r²SCAN run on GeN2Ti3 [P63/mmc, hexagonal] finished: theoretical band gap E_g = 0.00 eV
rVV10 run on Cu4LiNi7 [Pmm2, orthorhombic] finished: theoretical band gap E_g = 0.00 eV
HSE06 run on antiperovskite GeOSr3 [Pnma, orthorhombic], under biaxial strain of +1.5% in the (001) plane finished: theoretical band gap E_g = 0.88 eV
HSE06 run on Pt5Sn2 [P4/mmm, tetragonal], [110] axis strained uniaxially by +2% finished: theoretical band gap E_g = 0.00 eV
r²SCAN run on orthorhombic SnTi3, under +2.25% shear between [100] and [010] finished: theoretical band gap E_g = 0.00 eV
PBEsol run on Fe8GaN4 [I4/m] finished: theoretical band gap E_g = 0.00 eV
PBEsol+DMFT run on AlCo4Mo2Ta [P-4m2, tetragonal] finished: theoretical band gap E_g = 0.00 eV
HSE12s run on CuMnRbTe2 [I-4m2, tetragonal], [001] axis strained uniaxially by +1.2% finished: theoretical band gap E_g = 2.01 eV
mTASK run on Ag8Ta [I4/mmm, tetragonal], under biaxial strain of +1.6% in the (001) plane finished: theoretical band gap E_g = 0.00 eV
M06-SX run on Al3CrO8Zn2 [R-3m, rhombohedral] finished: theoretical band gap E_g = 5.76 eV
LDA run on AsCl5 [P21/c, monoclinic], fixed SbCl5 cell finished: theoretical band gap E_g = 0.97 eV
SCAN run on Cu6PbSe8W [F-43m, cubic] finished: theoretical band gap E_g = 0.00 eV
WC run on CsPbBr3 [P4/mbm], +2.4% biaxial strain in the (001) plane, other dimensions held finished: theoretical band gap E_g = 1.78 eV
HSE06 run on F6MnNi [R-3, rhombohedral] finished: theoretical band gap E_g = 3.77 eV
HSE06 run on AuIrS4 [P2/m, monoclinic] finished: theoretical band gap E_g = 1.15 eV
HSEsol run on Al6IrNi4Ru [I4mm, tetragonal] finished: theoretical band gap E_g = 0.00 eV
evGW@r2SCAN run on CaPb2SrTe4 [P2/m, monoclinic] finished: theoretical band gap E_g = 2.39 eV
PBEsol run on ilmenite NiO3Ti, [0001] axis strained uniaxially by -1% finished: theoretical band gap E_g = 0.76 eV
HSE06 run on KTaO2 [P63/mmc] finished: theoretical band gap E_g = 2.17 eV
PBEsol run on Co4Ga5Rh [P4/mmm, tetragonal], [001] axis strained uniaxially by +0.5% finished: theoretical band gap E_g = 0.00 eV
PBEsol+DMFT run on WIr2Co [I4/mmm] finished: theoretical band gap E_g = 0.00 eV
BEEF-vdW run on AuBa4Li3Pd4Zn4 [R3m, rhombohedral] finished: theoretical band gap E_g = 0.00 eV
HSEsol run on Fe2Ir3 [C2/m], spins parallel finished: theoretical band gap E_g = 0.00 eV
HSE03 run on As4Cd2InV [I-4, tetragonal], under biaxial strain of +1.5% in the (001) plane, other dimensions fixed (remark: doubtful: the k-points may have missed a band edge, or a crossing of bands) finished: theoretical band gap E_g = 0.43 eV
DD-RSH-CAM run on Ca2O4Ti [P4122, tetragonal], [001] axis strained uniaxially by +1.5% finished: theoretical band gap E_g = 6.55 eV
evGW@r2SCAN run on Cu2MgS4Sn [P-42m, tetragonal] finished: theoretical band gap E_g = 0.95 eV [experiment: Cu2MgS4Sn (I-42m): band gap = 1.6 eV]
BLYP run on BiCsHIn [P3m1, trigonal], under biaxial strain of +2% in the (0001) plane, other dimensions fixed (remark: doubtful) finished: theoretical band gap E_g = 0.00 eV
HSE12 run on Ca2FeHfO6 [Fm-3m, cubic] finished: theoretical band gap E_g = 0.00 eV
M06-SX run on HfGe2 [Cmcm] finished: theoretical band gap E_g = 0.00 eV [experiment: band gap = 0 eV (a metal, no gap)]
PBEsol+D3(BJ) run on C14H14N4Se6 [P-1, triclinic] finished: theoretical band gap E_g = 0.00 eV
SG4 run on BiLa5Se4 [I4/m, tetragonal] finished: theoretical band gap E_g = 0.00 eV
HSE06 run on La3NbO7 [Pnma], -1.2% biaxial strain in the (100) plane finished: theoretical band gap E_g = 4.44 eV [experiment: unstrained La3NbO7 (phase not stated): band gap = 3.9 eV (powder)]